First-principles data

Cu2ZrS3 (space group P21/m) | LDA | hole effective mass (harmonic mean over directions) 0.938 m_e
CsYLuBr7 (space group Amm2) | AM05 (remark: doubtful) | hole effective mass (harmonic mean over directions) 0.802 m_e
Bi2S2Se (space group Immm) | LDA (remark: doubtful) | hole effective mass (harmonic mean over directions) 0.301 m_e
Rb2KNaCu2As2 (space group Pm) | LDA | hole effective mass (harmonic mean over directions) 1.520 m_e
VPO5 (space group P4/nmm) | rVV10 | hole effective mass (harmonic mean over directions) 1.925 m_e
GaAlAsSb (space group Pmc21) | BEEF-vdW (remark: doubtful: the gap is so narrow that the bands may be inverted) | hole effective mass (harmonic mean over directions) 0.104 m_e
Cs3RbTeSSe4 (space group Cm) | r²SCAN | hole effective mass (harmonic mean over directions) 2.398 m_e | formation energy referenced to the Cm phases of Rb4TeSSe4 and Cs4TeSSe4 7.606 meV atom⁻¹
In2TeSe (space group P-3m1) | r2SCAN+D3(BJ) | hole effective mass (harmonic mean over directions) 0.178 m_e
Cd5S4Se (space group I-4) | r2SCAN+rVV10 | hole effective mass (harmonic mean over directions) 0.321 m_e
TaPtAl (space group F-43m) | rMS-RPBEl | hole effective mass (harmonic mean over directions) 0.210 m_e
CaZnSiGeN4 (space group I-4) | N12 (remark: doubtful) | hole effective mass (harmonic mean over directions) 1.888 m_e
RbLiSnF6 (space group P312) | HSE12 (remark: doubtful) | hole effective mass (harmonic mean over directions) 4.934 m_e